Within rev-vdW-DF2, zirconium disulfide (space group No. 29) is found to have an effective mass of electrons of 0.83 m_e.